{"compound": "Ge2SSe", "space_group": "P21/m", "method": "rev-vdW-DF2", "mh* (harmonic average over directions) [mₑ]": 0.466}
{"compound": "GaAl₄Sb₅(112̄0) surface", "space_group": "#160", "system": "4.3 Å thick", "method": "DFT-PBEsol", "electron affinity (EA) [eV]": 3.79}
{"compound": "MgZn₅O₆", "space_group": "#156", "system": "neutral Mg-on-Zn antisite (Mg(Zn)) (site 5 of 5), 36-atom supercell, referenced to the pure elements", "method": "DFT-PBE", "formation enthalpy [eV]": -2.44}
{"compound": "W₄Se₅Te₃", "space_group": "#156", "method": "optB88-vdW", "GH [GPa]": 29.66, "Hill-averaged Young's modulus [GPa]": 72.71, "elastic constant C11 [GPa]": 158.0, "elastic constant C12 [GPa]": 34.72}
{"compound": "PdNiGe₂(100) surface", "space_group": "#31", "system": "5.3 Å thick", "method": "DFT-PBE", "mean density of states in a window of roughly ±0.2 eV centred on EF [states/eV per atom]": 0.446}
{"compound": "Ti₈C₅", "space_group": "#166", "system": "Se-on-C substitution (Se(C)) (site 3 of 3), on 1 of 10 sublattice sites", "method": "DFT-PBEsol", "mean density of states in a window of roughly ±0.4 eV centred on EF [states/eV per atom]": 0.488}
{"compound": "SnGeS₂", "system": "freestanding sheet", "method": "DFT-PBEsol", "electron affinity (EA) [eV]": 3.16}
{"compound": "CoNiSi", "space_group": "#62", "method": "DFT-PBEsol", "mean density of states in a window of roughly ±0.4 eV centred on EF [states/eV per atom]": 0.732}